Simulation summary

DFT-HSE06 run on wurtzite GaN (space group P63mc), Fe on Ga's site next to interstitial N, charge 0, spin 2, about Cs symmetry, nucleus: Ga with 4 N at 1.93 to 1.96 Å, 3.18 Å from the atom with the most spin, mean of 2 alike (remark: the isotropic part lacks core polarization) finished: ⁶⁹Ga isotropic hyperfine coupling = 5.92 MHz, dipolar hyperfine coupling T(⁶⁹Ga) (A∥ = A_iso + 2T) = 0.93 MHz
DFT-HSE06 run on β-Ga2O3 (space group C2/m), Be on Ga's site next to Ti on Ga's site, charge +1, spin 1/2, on the Ga site with 4 O at a mean 1.84 Å and the Ga site with 6 O at a mean 2.00 Å, about Cs symmetry, nucleus: Ga with 6 O at 1.91 to 2.10 Å, 2.1 Å from the atom with the most spin, mean of 2 alike (remark: the isotropic part lacks core polarization) finished: ⁶⁹Ga isotropic hyperfine coupling = -47.3 MHz, dipolar hyperfine coupling T(⁶⁹Ga) (A∥ = A_iso + 2T) = -0.82 MHz